DFT results

compound	space group	system	theory	remark	ionization potential [eV]
BSe (boron monoselenide)	-	two-dimensional (2D) nanosheet	DFT (r2SCAN)	-	5.88
Bi₂Se₂Te	R3m, rhombohedral	two-dimensional (2D) nanosheet, 1 ML	PBEsol+D3	doubtful	5.44
FeWO4Cl	P4/nmm	sheet, 1 layer	hybrid DFT (HSE06)	not the ground state	9.18
ZnSrAsF	-	slab cut parallel to the (100) plane, ≈8 Å thick, As → Sb substitution at the outermost As sites	HSEsol	-	3.63
Cd₂MgSSe₂	Imm2, orthorhombic	(100) slab, 12.6 Å thick	HSE12	-	6.77
Cd4HgS4Se	R3m	(11-20) surface, 4.2 Å film	r2SCAN+D3(BJ)	-	6.02
tetragonal silver tetraiodocadmate	I4̄2m, tetragonal	(101) slab, 5.7 Å thick	hybrid DFT (HSE06)	-	6.78
LaH₂I	P3̄m1, trigonal	two-dimensional (2D) nanosheet, 1 ML	r2SCAN+D3(BJ)	-	6.34
GdSI	-	sulfur-site bismuth in a sheet, 1 out of 12	DFT (PBEsol)	-	5.72
AgNiO₂ (silver nickel oxide)	C2/m, monoclinic	(100) slab, 15.6 Å thick	r2SCAN+rVV10	-	5.39
ordered Ga₀.₅Al₀.₅Sb	Pca2₁, orthorhombic	(100) slab, 15.0 Å thick	optB88-vdW	-	4.54
TiSnPtS6	R3	sheet, 4 layers	HSE06+D3	doubtful: the cells may differ in a second way, such as a distortion that only some of them made, so their differences needn't come from the stated change	6.98